DFT results

With LDA, we obtain for N$_{O}$ (next to 1 Pd) in orthorhombic PdSr$_{2}$O$_{3}$ (space group Immm) (1 of 15 replaced) (remark: doubtful: it includes the strain energy of another functional's geometry) a substitution energy E$_{sub}$ of 4.32 eV. Calculations on a (11$\bar{2}$0)-oriented hexagonal AgPt surface (space group P$\bar{6}$m2) (slab thickness = 4.2 Å) with PBE yield a density of states N(E) averaged over approximately E$_{F}$ ± 0.2 eV of 1.065 states/eV per atom. With PBE, we obtain for cubic BaSrSbVO$_{6}$ (space group F$\bar{4}$3m) (remark: doubtful) a density of states N(E) averaged over approximately E$_{F}$ ± 0.4 eV of 0.386 states/eV per atom and a spin polarization P close to the Fermi level of 97.07 %. With PET-OMat-S (machine-learned potential), we obtain for Sr$_{Ac}$ in cubic PbZnAc$_{2}$ (space group Fm$\bar{3}$m) (1 of 16 replaced) a substitution energy E$_{sub}$ of -0.09 eV. Calculations on an atomically thin sheet of monoclinic ordered HfSnSe$_{1.5}$S$_{2.5}$ (space group Cm) (1 ML) with PBE+D3(BJ) yield a formation enthalpy of -0.89 eV atom⁻¹. With PBE, we obtain for a (111)-oriented cubic PdSe$_{2}$ surface (slab thickness = 7.3 Å) a mean nearest-neighbour (NN) spacing of 2.516 Å, a geometric slab thickness excluding atomic radii of 5.689 Å and a min. internuclear distance of 2.492 Å. With PBEsol, we obtain for trigonal Nb$_{2}$HfCN$_{2}$ (space group P$\bar{3}$m1) a density of states N(E) averaged over approximately E$_{F}$ ± 0.4 eV of 0.364 states/eV per atom. With PBEsol, we obtain for a (11$\bar{2}$0)-oriented trigonal Al$_{3}$NiPt surface (space group P3m1) (slab thickness = 6.2 Å) a density of states N(E) averaged over approximately E$_{F}$ ± 0.2 eV of 0.394 states/eV per atom.